First-principles data

## F-terminated bixbyite In2O3(111) (3.4 F nm⁻²), ligand transfer F* + HI → I* + HF, which hands I to a top In atom (originally bonded to 3 O and 3 F), 1.78 nm² slab cell
ωB97M-V//r2SCAN+rVV10 results
remark: r2SCAN+rVV10 missed its lab check on barriers
energy barrier from the adsorbed state: 0.70 eV
saddle-point energy relative to the separated reactants: 0.41 eV
reverse barrier height referenced to the adsorbed products: 2.09 eV
overall barrier including desorption (largest rise from any state to a later one): 1.02 eV

## Rh_3/WC(0001)-W (clean surface, W-terminated), lowest-lying isomer found, unreacted with the support
r2SCAN+rVV10 results
remark: this method missed its lab check
Eb/n relative to isolated adatoms (positive = attractive): 0.21 eV
E_(N−1) + E1 − EN (adsorbed clusters and isolated adatom): 0.52 eV
excess energy per atom relative to the bulk metal: -0.29 eV
Eb/n relative to isolated gas-phase atoms (positive = bound): 6.08 eV

## amorphous In-Zn mixed oxide with a molar In-to-Zn ratio of 1:5, O atom (bonded to 4 Zn at 1.91 to 2.17 Å), pristine, quenched model 2
DFT-r2SCAN results
remark: such values missed their lab check; a learned potential made the glass
C_Q(¹⁷O): 2.41 MHz
EFG tensor asymmetry: 0.53

## gaseous TiCl3Br
PBE0-D3(BJ) results
Ti-L bond length (L bound through Cl): 2.162 angstrom
Ti-L bond length (L bound through Br): 2.311 angstrom
central Ti atomic charge from intrinsic atomic orbitals: 1.14 e
q_Bader(Ti), central atom: 2.03 e

## inward diffusion of H at the Si-terminated CoSi2(111) surface, the most weakly bound atom of an adsorbed layer of 10.1 H atoms/nm² (5 per cell), with the others left on the surface, from its most stable site up to 2.58 Å deep to that 2.58 to 5.16 Å deep
r2SCAN+rVV10 on rescaled rev-vdW-DF2 geometries results
remark: not checked against measurements; the thin clean slab is slightly more stable with its upper planes slid
effective barrier for the overall process, ZPE not included: 0.21 eV

## Cu2O(100) with 5.6 bridging OH/nm² (model of native copper oxide), MoO2Br2 adsorbed, in-plane cell area 1.43 nm²
rev-vdW-DF2//r2SCAN+rVV10 results
remark: not checked against measurements; an electron probably moves on adsorption; its electronic state is in doubt
molecular adsorption energy, E(surface + molecule) − E(surface) − E(molecule): -0.90 eV

## ligand-exchange pathway from WCl6 + Al(CH3)3 to W(CH3)Cl5 + Al(CH3)2Cl in the gas phase
ωB97M-V//ωB97X-D3(BJ) results
Eckart tunneling coefficient of the highest-lying transition state at 100 °C: 1
Eckart tunneling coefficient of the highest-lying transition state at 200 °C: 1
Eckart tunneling coefficient of the highest-lying transition state at 300 °C: 1
Eckart tunneling coefficient of the highest-lying transition state at 400 °C: 1

## monoclinic Ga2O3 (gallium oxide) (C2/m), beta gallium oxide type, a longest, b shortest, beta = 104 deg, shear loading on (100) parallel to [011], all other strains free to relax
DFT-r2SCAN results
length of the most stretched Ga–O bond at 17.5% shear strain: 2.094 angstrom
length of the most stretched Ga–O bond at 21% shear strain: 2.142 angstrom
length of the most stretched Ga–O bond at 21.9% shear strain: 2.192 angstrom
length of the most stretched Ga–O bond at 22.3% shear strain: 2.223 angstrom

## clean GaAs(111)B-2×2, neutral Si atom on Ga's site, 1.66 nm² cell
HSE06-D3(BJ)//r2SCAN+rVV10 results
remark: r2SCAN+rVV10 missed its lab check
segregation energy from layer 6 to layer 4, negative if favorable: 0.00 eV

## SiH2I* on Si-terminated t-WSi2(112)
r2SCAN+rVV10//rev-vdW-DF2 results
remark: the same calculation in rev-vdW-DF2 missed its lab check; some starts fell apart, so it may be short-lived
formation energy (gas-phase references: SiH4, HI, H2): -1.85 eV

## (0001)-oriented α-Al2O3 with a hydroxylated surface, 15.3 bridge-bonded OH per nm², reaction O-SiMe3* + H2O → O-H* + SiMe3(OH) (inhibitor's displacement; following O-H* + SiMe3(NMe2) → O-SiMe3* + HNMe2; the grafted Si is bonded to one O of the surface), in-plane supercell area 1.37 nm²
rev-vdW-DF2//r2SCAN+rVV10 results
remark: not checked against measurements; other bonds change too; the saddle covers only part of the step
energy barrier measured from the adsorbed state: 1.94 eV
ΔETS with reactants at infinite separation as reference: 1.33 eV
Eb,rev referenced to the adsorbed products: 2.06 eV

## SiClI(ads) → SiCl(ads) + I(ads) on hexagonal MoSi2(10-11) (Si termination)
RPBE//rev-vdW-DF2 results
remark: the surface itself rearranges; the saddle has no imaginary mode on a rigid slab; the barrier may be too low, as DFT didn't follow the whole path
reaction barrier measured from the adsorbed reactant: 0.24 eV

## hexagonal Co (P63/mmc), unsupported nanowire of diameter 0.58 nm with its axis along [0001], made, 10-atom repeat unit
DFT-PBEsol results
fraction of bulk bonds broken in the ideal cut (bond cutoff 2.92 Å): 40 %
fraction of undercoordinated atoms in the ideal bulk-cut structure: 100 %

## amorphous In-Zn mixed oxide with a molar In-to-Zn ratio of 5:1, O atom (bonded to 3 In and 1 Zn; 2.79 Å from the defect) at an O vacancy holding two H (charge 0; as two H on metals; the missing O was bonded to 3 In; nearest metals In at 2.0 Å, In at 2.1 Å, In at 2.3 Å, In at 2.8 Å and In at 3.3 Å)
LAK on r2SCAN geometries results
remark: such values missed their lab check; a learned potential made the glass; the sign means little, as η is near 1
C_Q(¹⁷O): 1.66 MHz

## a-InGaZnO4, In atom (bonded to 5 O; 3.18 Å from the defect) at interstitial H (charge +1; as a hydroxyl; nearest metals Ga at 2.5 Å, Zn at 2.6 Å, Zn at 2.7 Å, In at 2.7 Å and Zn at 3.1 Å)
HSE06 on r2SCAN geometries results
remark: such values missed their lab check, which had only other elements; a learned potential made the glass; the sign means little, as η is near 1
QCC C_Q for In-115: 275 MHz

## Si, In(Si)–Sn(Si) center, charge 0, spin 1/2, about C3v symmetry, nucleus: In with 3 Si at 2.51 Å and 1 Sn at 2.80 Å, part of the defect, 2.8 Å from the atom with the most spin
DFT-HSE06 results
remark: the isotropic part lacks core polarization
indium-115 isotropic HFC constant: -65.6 MHz
axial hyperfine parameter b for indium-115 (with A∥ = a + 2b): 82.1 MHz

## wurtzite ZnO (P63mc), vacancy of Zn next to interstitial H, charge +1, spin 1, about Cs symmetry, nucleus: H with 1 O at 0.98 Å, part of the defect, 2.81 Å from the atom with the most spin
r2SCAN on HSE06 geometries results
¹H isotropic hyperfine coupling constant: -0.08 MHz
axial component b of the ¹H hyperfine tensor (with A∥ = a + 2b): -0.64 MHz
Voronoi atomic spin population ρ: -0.002 electrons

## atomic Ti adsorbed on Si-terminated C54-TiSi2(111) precovered with 2.2 Ti(Cp) per nm², slab cell with a surface area of 1.82 nm²
rev-vdW-DF2 results
remark: the program warned about an electronic state
shortest bond from adsorbate Ti to surface Ti: 2.49 angstrom
shortest Ti–Si bond length between adsorbate and surface: 2.55 angstrom

## elementary step cyclo[CCHCHCHCH]_ads → cyclo[CCCHCHCH]_ads + H_ads at the Si-terminated Mo3Si(110) surface
r2SCAN+rVV10//rev-vdW-DF2 results
remark: not checked against measurements
reaction energy for separately adsorbed reactants and products: 0.45 eV

## a-InGaZnO (In:Ga:Zn = 1:2:1), O atom (bonded to 2 Ga and 1 Zn; to 3 Ga and 1 Zn without the defect; 2.65 Å from the defect) at an O vacancy (charge 0; the missing O was bonded to 1 In, 2 Ga and 1 Zn; nearest metals Ga at 1.6 Å, In at 1.7 Å, Ga at 2.1 Å, Zn at 2.5 Å and Zn at 3.6 Å)
DFT-r2SCAN results
remark: not checked against measurements; a learned potential made the glass; with the core hole its sign may differ
initial-state chemical shift of the O 1s binding energy from its mean in the defect-free film: -0.01 eV
defect-induced initial-state shift in the O 1s binding energy of the same atom: 0.22 eV

## TiN(001)/a-HfO2/TiN(001) stack with 5.2 extra O atoms per nm², O atom (bonded to 1 Ti at 1.80 Å and 2 Hf at 2.08 to 2.21 Å; bonded to the added Ti; 3.9 Å into the amorphous HfO2 from the electrode's outer plane) at Ti on Hf's site (2.6 Å into the amorphous HfO2 from the electrode's outer plane) in a stack
PBEsol ΔSCF on r2SCAN geometries results
remark: atoms' shifts narrowly missed their lab check; one small model of the interface; the stack has a lower, rebuilt form
defect-induced shift in the O 1s binding energy of the same atom: 0.05 eV
initial-state component of the O 1s CLS vs. the same atom in the defect-free cell: 0.42 eV
final-state contribution to the O 1s core-level shift relative to the same atom without the defect: -0.37 eV

## amorphous SiO2 surface at a coverage of 4.1 Si-CH3 groups per nm², C atom (in a molecule with no bond to the surface; bonded to N and 2 C) of intact adsorbed aniline, adsorption density 0.69 nm⁻²
r2SCAN+rVV10 results
remark: one small patch, and a learned potential made the glass
d(C–N): 1.38 angstrom
carbon–carbon bond length: 1.40 angstrom
height h above the top non-H atom of the adsorbate-free slab: -1.6 angstrom

## TiN(100) (clean surface), surface Ti atom (bonded to 5 N, and to Cl of the adsorbate; 0.1 Å below the adsorbate-free surface's top heavy atom; one of 3 alike) beside reacted SiHCl3 (split into Cl2HSi (on Ti) and Cl (on Ti)), adsorption density 0.86 nm⁻²
r2SCAN ΔSCF on r2SCAN+rVV10 geometries results
remark: its lab check passed, but had no case like this; other products may be lower
ΔBE(Ti 2p3/2) vs. the substrate peak: 0.24 eV
initial-state component of the Ti 2p3/2 binding energy shift with respect to the substrate line: 0.36 eV
final-state component of the Ti 2p3/2 CLS (referenced to the substrate line): -0.12 eV

## Si2Cl6 adsorbed on 4H-SiC(0001) with monolayer OH termination of the top Si atoms, adsorbed without dissociation, 1.02/nm²
rev-vdW-DF2//r2SCAN+rVV10 results
remark: not checked against measurements; an idealized termination
electronic adsorption energy ΔE_ads, exothermic negative: -0.42 eV